First-principles data

compound; symmetry; system; method; remark; phonon thermal conductivity at 300 K with the defect's mass mismatch but unchanged force constants [W/(m·K)]
3C-SiC; #216; Ni_Si, defect conc. 1E20/cm3, q = -1, 3 unpaired e⁻, excl. free-carrier scattering; HSE06 (partly with r²SCAN force constants) + T-matrix and Boltzmann transport; "the same calculation in r2SCAN missed its lab check on dopants that give free carriers; leaves out scattering by the defect's spin or reorientation; may not be converged in the phonon mesh; from a small supercell, whose images affect the defect strongly"; 324